[HSE06 hybrid DFT] baddeleyite-type hafnium(IV) oxide, Zr–Ta complex (Zr_Hf–Ta_Hf), charge 0, spin 1/2, about C1 symmetry, nucleus: Zr with 7 O at 2.04 to 2.28 Å, part of the defect, 3.4 Å from the atom with the most spin (remark: hardly checked against measurements for such a metal; the isotropic part is numerically unsure by about 3 MHz; the isotropic part lacks core polarization): zirconium-91 principal hyperfine coupling (smallest in magnitude) = 2.88 MHz, A(⁹¹Zr) principal value (middle in magnitude) = 3.32 MHz, A(⁹¹Zr) principal value (largest in magnitude) = 4.58 MHz
[r²SCAN+rVV10] (2×2)-O_fcc/Ir(111) at θ_O = 0.25, Br atom (in Br2Si; bonded to Si) of reacted SiBr4 (split into Br2Si (on Ir and O) and 2 × Br (on Ir)), coverage 0.98 × 10¹⁴ cm⁻² (remark: other products may be lower): Br-Si bond distance = 2.23 Å, height above the topmost non-hydrogen atom of the adsorbate-free surface = 2.8 Å
[r2SCAN meta-GGA] interstitially incorporated Co in amorphous Na2Si2O5, q = +3, ensemble mean over amorphous models, lowest-energy site in each (remark: a learned potential made the glass): QB(Co) = 1.65 e, total spin moment of the cell = 4 μ_B
[DFT (PBEsol)] hydroxylated (101) face of α-cristobalite SiO2 with 4.9 OH nm⁻² present as single silanols, band of the Si-O stretch of OH bonded to Si (mixed with the motion of the slab's own bonds; 3 modes per cell) at the reacting site after the step O-H* + HfI4 → O-HfI3* + HI, in-plane cell area of 1.6 nm² (remark: not checked against measurements; the product may have lower forms): surface-normal component of the infrared intensity per cell = 29 km/mol